When rutile GeO2 (P42/mnm) with Sb on 2.08% of the Ge sites (7.5×10²⁰ cm⁻³) (periodic array of neutral dopants, at the undoped r2SCAN lattice, site symmetry mmm) is calculated with DFT-r2SCAN (remark: not checked against measurements), the mean radius R1 of the first coordination shell of Sb is 1.960 Å, the min. NN distance of Sb is 1.959 Å, the maximum nearest-neighbour distance of Sb is 1.961 Å, the Sb off-center displacement is 0.00 Å and the average nearest-neighbor distance of the replaced atom in the undoped crystal is 1.888 Å.